Formula & Space group & Theory & Result \\
\hline
rhombohedral BaZn$_2$Al & R-3m & MS2 & calculated VBM–CBM gap 0.00 eV \\
trigonal Mo$_2$RuAl$_9$ & P312 & PET-MAD-S 1.6 (machine-learned potential) & Voigt–Reuss–Hill shear modulus 80.43 GPa; VRH Young's modulus 201.9 GPa; elastic tensor component C$_{11}$ 231.5 GPa; elastic tensor component C$_{12}$ 106.4 GPa; elastic tensor component C$_{13}$ 72.60 GPa; elastic tensor component C$_{33}$ 271.5 GPa \\